Calculated properties

DD-PBE0 on HSE06 geometries gives Re on Ga's site in wurtzite GaN (space group P63mc) (charge +2, spin 1, about C3v symmetry, nucleus: Ga with 4 N at 1.93 to 2.03 Å, 3.27 Å from the atom with the most spin, mean of 3 alike) a C_Q(⁶⁹Ga) of 26.5 MHz and a Voronoi atomic spin population ρ of 0.014 electrons. r2SCAN on HSE06 geometries gives the vacancy–S complex (V_{O}–S_{O}) in beta-Ga2O3 (space group No. 12) (charge +1, spin 1/2, on the O site with 3 Ga at a mean 1.91 Å and the O site with 3 Ga at a mean 1.91 Å, about C1 symmetry, nucleus: Ga with 5 O at 1.90 to 2.05 Å, 3.43 Å from the atom with the most spin) (remark: this charge is never the stable one) a C_Q(⁶⁹Ga) of 26.6 MHz and a Voronoi atomic spin population ρ of 0.101 electrons.